Compound; Space group; Method; Result
Rb2BaCdBi2; Pmc21; r²SCAN+rVV10; "calculated smallest valence-to-conduction band separation at the same k-point 0.13 eV; bandgap calculated with spin–orbit coupling (SOC) 0.00 eV"
C4H5N5O4; Pc; r²SCAN+rVV10; "effective hole mass mh along the reciprocal axis a* 1.9 mₑ; m*h,b 2.9 mₑ; hole effective mass along c 5.9 mₑ"
Na8OI3Br3; R-3m; r²SCAN+rVV10; "Na–O nearest-neighbor distance 2.31 Å; Na–Br nearest-neighbor distance 2.92 Å; Na–I nearest-neighbor distance 3.11 Å"
C12H10N2O3; P-1; r²SCAN+rVV10; "energy above the convex hull 359 meV/atom; cohesive energy per atom 5.05 eV atom⁻¹; crystallographic density Dx 1.51 g cm⁻³"
Ag2Te4O11; P-1; r2SCAN; formation energy -0.88 eV atom⁻¹
HfPdAl; P-62c; r2SCAN; "CIELAB lightness L* 80; redness (a*) -2; CIE b* 3; CIE 1976 a,b chroma 3"
Ca3ZnGa; Cmcm; r2SCAN; "N_3d(EF) of Ca in states/(eV·Ca atom) 0.47; N_3d(EF) of Zn in states/(eV·Zn atom) 0.008; N_4s(EF) of Ga in states/(eV·Ga atom) 0.018; N_4p(EF) of Ga in states/(eV·Ga atom) 0.77"
Ba2OIF; Cmme; r²SCAN+rVV10; "electric field gradient (EFG) Vzz at fluorine nuclei -0.34 ×10²¹ V/m²; asymmetry parameter of the electric field gradient at F 0.56"
Mg3Ga; P63/mmc; r2SCAN; volume 20.0 Å³ per atom
TlInBi; P-6m2; r²SCAN+rVV10; "plasma frequency 6.70 eV; r.m.s. Fermi speed 10.5 ×10⁵ m/s; product of electrical resistivity ρ and carrier mean free path λ 12.4 ×10⁻¹⁶ Ω m²; plasma frequency along the direction where it is lowest 6.52 eV; largest principal plasma frequency 7.04 eV; ρλ along the most favorable axis 11.0 ×10⁻¹⁶ Ω m²"
RbGdCuTe3; Cmcm; r²SCAN+rVV10; density of states at the Fermi energy including spin-orbit interaction 0.56 per eV per atom
Li2CdSiO4; Pnma; r2SCAN; "G 42.6 GPa; elastic modulus 110 GPa; lateral contraction ratio ν 0.29; crystallographic density Dx 4.11 g cm⁻³; bulk modulus (K) 82.5 GPa; universal anisotropy index A^U 0.45"
Mn5Rh3; Cmmm; r2SCAN; volume 14.0 Å³ per atom
Ta2NbCr; P4/mmm; r2SCAN; N(EF) 1.11 per eV per atom
Ca4Rh7Sb6; Im-3m; r2SCAN; "electric field gradient (EFG) Vzz at calcium nuclei 4.74 ×10²¹ V/m²; asymmetry parameter of the electric field gradient at Ca 0.00; Ca quadrupolar coupling constant CQ (absolute value) 4.68 MHz; highest NQR transition frequency for Ca 1.00 MHz; electric field gradient (EFG) Vzz at antimony nuclei 6.82 ×10²¹ V/m²; asymmetry parameter of the electric field gradient at Sb 0.00"
TiWO4; Cmmm; r²SCAN+U shifted to the HSE06 gap; "refractive index extrapolated to infinite wavelength 2.90; optical permittivity ε_opt 8.44; RI at 589 nm 2.30; Δn (long-wavelength limit) 0.604; birefringence (λ = 589 nm) 1.079; direct absorption edge (α = 1 μm⁻¹) 0.71 eV"
YBiPdSe3; Cmcm; r²SCAN+rVV10; "interband imaginary permittivity ε″ at 3 eV 12; interband imaginary permittivity ε″ at 5 eV 8.8"
LiBaGaSb2; I-4m2; r²SCAN+rVV10; "Ba quadrupolar coupling constant CQ (absolute value) 3.01 MHz; highest NQR transition frequency for Ba 1.50 MHz; electric field gradient (EFG) Vzz at gallium nuclei 1.12 ×10²¹ V/m²; asymmetry parameter of the electric field gradient at Ga 0.00; Ga quadrupolar coupling constant CQ (absolute value) 4.62 MHz; highest NQR transition frequency for Ga 2.31 MHz"
Sr6Bi2SbN; P21/c; r²SCAN+rVV10 shifted to the HSE06 gap; "calculated offset of the absorption onset above the band gap 0.17 eV; direct absorption edge (α = 10 μm⁻¹) 1.82 eV; 589 nm absorption coefficient due to k-conserving transitions 17 per μm; ideal PCE at 0.5 μm absorber thickness (direct transitions only) 26.1 %"
PbEu3I8; P3m1; r²SCAN+rVV10 shifted to the HSE06 gap; "calculated offset of the absorption onset above the band gap 0.57 eV; direct absorption edge (α = 10 μm⁻¹) 5.20 eV; 589 nm absorption coefficient due to k-conserving transitions 0.00 per μm; ideal PCE at 0.5 μm absorber thickness (direct transitions only) 6.9 %"
MgAg2ZnGa2; P21/m; r2SCAN; "interband imaginary permittivity ε″ at 0.5 eV 86; interband imaginary permittivity ε″ at 0.75 eV 70; interband imaginary permittivity ε″ at 1 eV 50; interband imaginary permittivity ε″ at 1.25 eV 41; interband imaginary permittivity ε″ at 1.5 eV 42; interband imaginary permittivity ε″ at 2 eV 28"
Mg3VI8; R-3m; r²SCAN+U+rVV10; formation energy -1.11 eV atom⁻¹
Ag2SbTe; Amm2; r2SCAN; "small-sphere absorption in water over the 400–700 nm range 21 μm²/μm³; small-sphere absorption in water over the 700–1350 nm range 3.7 μm²/μm³"
Sr2Pd5As3; Ibam; r2SCAN; "average partial charge on strontium by Bader partitioning 1.44 e; average partial charge on palladium by Bader partitioning -0.40 e; average partial charge on arsenic by Bader partitioning -0.30 e"